According to r2SCAN+rVV10, Ho(0001) deposited on hexagonal GaN(10-10) has a minimum interfacial distance of 2.40 Å and a dipole-induced potential shift at the interface of -0.330 eV. According to r2SCAN+rVV10, Mo(100) deposited on AlGaN2(010) [wurtzite (10-10)] has a minimum interfacial distance of 2.12 Å and a dipole-induced potential shift at the interface of -0.0877 eV. According to r2SCAN+rVV10, Ti5Si3(10-10) deposited on SnSe(100) (Pnma) has a minimum interfacial distance of 2.50 Å and a dipole-induced potential shift at the interface of 0.0800 eV. According to r2SCAN+rVV10, I4/mcm Ta2B(001) on Pnma SrZrO3(010) has a minimum interfacial distance of 2.06 Å and a dipole-induced potential shift at the interface of 2.34 eV. According to r2SCAN+rVV10, ZrGe2(010) deposited on TiO2(112) (I41/amd) has a minimum interfacial distance of 2.04 Å and a dipole-induced potential shift at the interface of -1.67 eV. At the r2SCAN+rVV10 level, Fm-3m TiC(100) on Fm-3m MgO(100) shows a minimum interfacial distance of 2.25 Å and a dipole-induced potential shift at the interface of 1.54 eV. According to r2SCAN+rVV10, F-43m TiCoSb(110) on I-42d SiO2(100) has a minimum interfacial distance of 1.88 Å. At the r2SCAN+rVV10 level, Cu(100) deposited on PbZrO3(001) shows a minimum interfacial distance of 1.99 Å and a dipole-induced potential shift at the interface of 1.47 eV.